| Formula | Symmetry | System | Theory | Remark | Result |
|---|---|---|---|---|---|
| 3C-CSi | - | Be atom occupying a Si lattice site (BeSi), 3C polytype, charge 0, spin 1, about C2v symmetry, nucleus: C with 3 Si at 1.87 Å and 1 Be at 2.11 Å, with the most spin, mean of 2 alike | PBEsol on HSE06 geometries | - | A_iso(¹³C) 19.0 MHz; ¹³C anisotropic hyperfine parameter b (A∥ = a + 2b) 15.0 MHz; spin density integrated over the atom's Voronoi cell 0.348 electrons |
| diamond (C) | - | O-Sn pair (OC–SnC), charge -1, spin 1/2, about C1 symmetry, nucleus: C with 3 C at 1.48 to 1.54 Å and 1 Sn at 2.22 Å, 2.97 Å from the atom with the most spin | DD-PBE0 on HSE06 geometries | - | A_iso(¹³C) 27.0 MHz; ¹³C anisotropic hyperfine parameter b (A∥ = a + 2b) 5.26 MHz; spin density integrated over the atom's Voronoi cell 0.042 electrons |
| h-BN | P63/mmc | C on B's site next to a vacancy of B, at the measured lattice, charge 0, spin 1, about Cs symmetry, nucleus: C with 3 N at 1.30 to 1.40 Å, part of the defect, 3.97 Å from the atom with the most spin | HSE06 hybrid DFT | not fully relaxed | A_iso(¹³C) -0.86 MHz; ¹³C anisotropic hyperfine parameter b (A∥ = a + 2b) 1.29 MHz; spin density integrated over the atom's Voronoi cell -0.006 electrons; atomic s spin population ρs (PAW sphere) -0.001 electrons; PAW-sphere p spin population of the atom -0.008 electrons |
| monoclinic HfO2 | P21/c | C on O's site next to Sc on Hf's site, charge 0, spin 1/2, on the O site with 3 Hf at a mean 2.08 Å, about C1 symmetry, nucleus: C with 1 O at 1.39 Å, 2 Hf at 2.25 to 2.49 Å and 1 Sc at 2.29 Å, part of the defect and with the most spin | DD-PBE0 on HSE06 geometries | - | A_iso(¹³C) 61.2 MHz; ¹³C anisotropic hyperfine parameter b (A∥ = a + 2b) 59.7 MHz; spin density integrated over the atom's Voronoi cell 0.640 electrons |